* gaseous Ni(OMe)2, name: dimethoxonickel: binary-encounter-Bethe (BEB) theory on G0W0 levels//ωB97X-D3(BJ) (remark: not checked against measurements) total electron-impact ionization cross section at 70 eV 13.0 Å², total electron-impact ionization cross section at 100 eV 13.2 Å², total electron-impact ionization cross section at 200 eV 11.5 Å², total electron-impact ionization cross section at 500 eV 7.43 Å², total electron-impact ionization cross section at 1000 eV 4.71 Å²
* gaseous MoO2Et, name: ethyldioxomolybdenum: binary-encounter-Bethe (BEB) theory on G0W0 levels//ωB97X-D3(BJ) (remark: not checked against measurements) total electron-impact ionization cross section at 70 eV 13.9 Å², total electron-impact ionization cross section at 100 eV 13.8 Å², total electron-impact ionization cross section at 200 eV 11.3 Å², total electron-impact ionization cross section at 500 eV 6.85 Å², total electron-impact ionization cross section at 1000 eV 4.20 Å²
* gaseous V(O)H, name: hydridooxovanadium: binary-encounter-Bethe (BEB) theory on G0W0 levels//ωB97X-D3(BJ) (remark: not checked against measurements) total electron-impact ionization cross section at 70 eV 6.36 Å², total electron-impact ionization cross section at 100 eV 6.35 Å², total electron-impact ionization cross section at 200 eV 5.35 Å², total electron-impact ionization cross section at 500 eV 3.33 Å², total electron-impact ionization cross section at 1000 eV 2.07 Å²
* gaseous W(O)Et4, name: tetraethyloxotungsten: binary-encounter-Bethe (BEB) theory on G0W0 levels//ωB97X-D3(BJ) (remark: not checked against measurements) total electron-impact ionization cross section at 70 eV 32.6 Å², total electron-impact ionization cross section at 100 eV 31.5 Å², total electron-impact ionization cross section at 200 eV 24.8 Å², total electron-impact ionization cross section at 500 eV 14.5 Å², total electron-impact ionization cross section at 1000 eV 8.74 Å²
* gaseous Se(OiPr)2, name: diisopropoxoselenium: binary-encounter-Bethe (BEB) theory on Hartree-Fock orbitals with an ωB97M-V threshold (remark: not checked against measurements) total electron-impact ionization cross section at 70 eV 22.0 Å², total electron-impact ionization cross section at 100 eV 21.7 Å², total electron-impact ionization cross section at 200 eV 17.4 Å², total electron-impact ionization cross section at 500 eV 10.3 Å², total electron-impact ionization cross section at 1000 eV 6.28 Å²
* gaseous WF2Cl2, name: dichlorodifluorotungsten: binary-encounter-Bethe (BEB) theory on G0W0 levels//ωB97X-D3(BJ) (remark: not checked against measurements) total electron-impact ionization cross section at 70 eV 13.5 Å², total electron-impact ionization cross section at 100 eV 13.5 Å², total electron-impact ionization cross section at 200 eV 11.1 Å², total electron-impact ionization cross section at 500 eV 6.73 Å², total electron-impact ionization cross section at 1000 eV 4.14 Å²
* gaseous InMe2(CH2tBu), name: dimethyl(neopentyl)indium: binary-encounter-Bethe (BEB) theory on G0W0 levels//ωB97X-D3(BJ) (remark: not checked against measurements) total electron-impact ionization cross section at 70 eV 26.4 Å², total electron-impact ionization cross section at 100 eV 25.5 Å², total electron-impact ionization cross section at 200 eV 20.2 Å², total electron-impact ionization cross section at 500 eV 11.9 Å², total electron-impact ionization cross section at 1000 eV 7.22 Å²
* gaseous AlCl(NEt2), name: chloro(diethylamido)aluminium: binary-encounter-Bethe (BEB) theory on G0W0 levels//ωB97X-D3(BJ) (remark: not checked against measurements) total electron-impact ionization cross section at 70 eV 20.9 Å², total electron-impact ionization cross section at 100 eV 20.0 Å², total electron-impact ionization cross section at 200 eV 15.5 Å², total electron-impact ionization cross section at 500 eV 8.92 Å², total electron-impact ionization cross section at 1000 eV 5.36 Å²
* gaseous PtS2, name: platinum disulfide: binary-encounter-Bethe (BEB) theory on G0W0 levels//ωB97X-D3(BJ) (remark: not checked against measurements; spin-contaminated) total electron-impact ionization cross section at 70 eV 13.8 Å², total electron-impact ionization cross section at 100 eV 13.2 Å², total electron-impact ionization cross section at 200 eV 10.3 Å², total electron-impact ionization cross section at 500 eV 5.94 Å², total electron-impact ionization cross section at 1000 eV 3.58 Å²
* gaseous MgI(NH2), name: amidoiodomagnesium: binary-encounter-Bethe (BEB) theory on G0W0 levels//ωB97X-D3(BJ) (remark: not checked against measurements) total electron-impact ionization cross section at 70 eV 11.3 Å², total electron-impact ionization cross section at 100 eV 10.4 Å², total electron-impact ionization cross section at 200 eV 7.63 Å², total electron-impact ionization cross section at 500 eV 4.23 Å², total electron-impact ionization cross section at 1000 eV 2.50 Å²
* gaseous RuBr2(CO)3, name: dibromotricarbonylruthenium: binary-encounter-Bethe (BEB) theory on G0W0 levels//ωB97X-D3(BJ) (remark: not checked against measurements) total electron-impact ionization cross section at 70 eV 22.7 Å², total electron-impact ionization cross section at 100 eV 22.2 Å², total electron-impact ionization cross section at 200 eV 17.8 Å², total electron-impact ionization cross section at 500 eV 10.6 Å², total electron-impact ionization cross section at 1000 eV 6.48 Å²
* gaseous SnEt4, name: tetraethyltin: binary-encounter-Bethe (BEB) theory on G0W0 levels//ωB97X-D3(BJ) (remark: not checked against measurements) total electron-impact ionization cross section at 70 eV 29.4 Å², total electron-impact ionization cross section at 100 eV 28.1 Å², total electron-impact ionization cross section at 200 eV 21.7 Å², total electron-impact ionization cross section at 500 eV 12.4 Å², total electron-impact ionization cross section at 1000 eV 7.44 Å²
* gaseous TeH(NHtBu), name: (tert-butylamido)hydridotellurium: binary-encounter-Bethe (BEB) theory on G0W0 levels//ωB97X-D3(BJ) (remark: not checked against measurements) total electron-impact ionization cross section at 70 eV 20.2 Å², total electron-impact ionization cross section at 100 eV 19.2 Å², total electron-impact ionization cross section at 200 eV 14.8 Å², total electron-impact ionization cross section at 500 eV 8.45 Å², total electron-impact ionization cross section at 1000 eV 5.07 Å²
* gaseous VOBr, name: bromooxovanadium: binary-encounter-Bethe (BEB) theory on G0W0 levels//ωB97X-D3(BJ) (remark: not checked against measurements) total electron-impact ionization cross section at 70 eV 9.66 Å², total electron-impact ionization cross section at 100 eV 9.45 Å², total electron-impact ionization cross section at 200 eV 7.67 Å², total electron-impact ionization cross section at 500 eV 4.63 Å², total electron-impact ionization cross section at 1000 eV 2.84 Å²
* gaseous TeCl(OSiMe3), name: chloro(trimethylsiloxo)tellurium: binary-encounter-Bethe (BEB) theory on G0W0 levels//ωB97X-D3(BJ) (remark: not checked against measurements) total electron-impact ionization cross section at 70 eV 23.1 Å², total electron-impact ionization cross section at 100 eV 22.0 Å², total electron-impact ionization cross section at 200 eV 17.0 Å², total electron-impact ionization cross section at 500 eV 9.72 Å², total electron-impact ionization cross section at 1000 eV 5.83 Å²
* gaseous Ru(dmbd)(CO)3, name: tricarbonyl(2,3-dimethylbutadiene)ruthenium: binary-encounter-Bethe (BEB) theory on G0W0 levels//ωB97X-D3(BJ) (remark: not checked against measurements) total electron-impact ionization cross section at 70 eV 31.1 Å², total electron-impact ionization cross section at 100 eV 30.7 Å², total electron-impact ionization cross section at 200 eV 25.0 Å², total electron-impact ionization cross section at 500 eV 15.0 Å², total electron-impact ionization cross section at 1000 eV 9.15 Å²
* gaseous YOCl, name: chlorooxoyttrium: binary-encounter-Bethe (BEB) theory on G0W0 levels//ωB97X-D3(BJ) (remark: not checked against measurements) total electron-impact ionization cross section at 70 eV 11.0 Å², total electron-impact ionization cross section at 100 eV 10.6 Å², total electron-impact ionization cross section at 200 eV 8.32 Å², total electron-impact ionization cross section at 500 eV 4.86 Å², total electron-impact ionization cross section at 1000 eV 2.94 Å²
* gaseous Hf(OMe)4(CO), name: carbonyltetramethoxohafnium: binary-encounter-Bethe (BEB) theory on G0W0 levels//ωB97X-D3(BJ) (remark: not checked against measurements) total electron-impact ionization cross section at 70 eV 27.0 Å², total electron-impact ionization cross section at 100 eV 27.0 Å², total electron-impact ionization cross section at 200 eV 22.2 Å², total electron-impact ionization cross section at 500 eV 13.4 Å², total electron-impact ionization cross section at 1000 eV 8.24 Å²
* gaseous GaMeCl, name: chloro(methyl)gallium: binary-encounter-Bethe (BEB) theory on G0W0 levels//ωB97X-D3(BJ) (remark: not checked against measurements) total electron-impact ionization cross section at 70 eV 10.0 Å², total electron-impact ionization cross section at 100 eV 9.64 Å², total electron-impact ionization cross section at 200 eV 7.67 Å², total electron-impact ionization cross section at 500 eV 4.66 Å², total electron-impact ionization cross section at 1000 eV 2.91 Å²
* gaseous SiF2(OiPr), name: difluoro(isopropoxo)silicon: binary-encounter-Bethe (BEB) theory on G0W0 levels//ωB97X-D3(BJ) (remark: not checked against measurements) total electron-impact ionization cross section at 70 eV 14.3 Å², total electron-impact ionization cross section at 100 eV 14.5 Å², total electron-impact ionization cross section at 200 eV 12.1 Å², total electron-impact ionization cross section at 500 eV 7.45 Å², total electron-impact ionization cross section at 1000 eV 4.60 Å²
* gaseous NiCpF, name: (cyclopentadienyl)fluoronickel: binary-encounter-Bethe (BEB) theory on G0W0 levels//ωB97X-D3(BJ) (remark: not checked against measurements) total electron-impact ionization cross section at 70 eV 15.0 Å², total electron-impact ionization cross section at 100 eV 15.3 Å², total electron-impact ionization cross section at 200 eV 13.2 Å², total electron-impact ionization cross section at 500 eV 8.47 Å², total electron-impact ionization cross section at 1000 eV 5.35 Å²
* gaseous TiCl3(NC4H8), name: trichloro(pyrrolidino)titanium: binary-encounter-Bethe (BEB) theory on G0W0 levels//ωB97X-D3(BJ) (remark: not checked against measurements) total electron-impact ionization cross section at 70 eV 26.5 Å², total electron-impact ionization cross section at 100 eV 25.7 Å², total electron-impact ionization cross section at 200 eV 20.3 Å², total electron-impact ionization cross section at 500 eV 11.8 Å², total electron-impact ionization cross section at 1000 eV 7.14 Å²
* gaseous SiH2(SH), name: dihydrido(sulfanyl)silicon: binary-encounter-Bethe (BEB) theory on G0W0 levels//ωB97X-D3(BJ) (remark: not checked against measurements) total electron-impact ionization cross section at 70 eV 8.72 Å², total electron-impact ionization cross section at 100 eV 8.02 Å², total electron-impact ionization cross section at 200 eV 5.86 Å², total electron-impact ionization cross section at 500 eV 3.22 Å², total electron-impact ionization cross section at 1000 eV 1.90 Å²
* gaseous Si(vinyl)F, name: fluoro(vinyl)silicon: binary-encounter-Bethe (BEB) theory on G0W0 levels//ωB97X-D3(BJ) (remark: not checked against measurements) total electron-impact ionization cross section at 70 eV 9.33 Å², total electron-impact ionization cross section at 100 eV 9.11 Å², total electron-impact ionization cross section at 200 eV 7.29 Å², total electron-impact ionization cross section at 500 eV 4.33 Å², total electron-impact ionization cross section at 1000 eV 2.64 Å²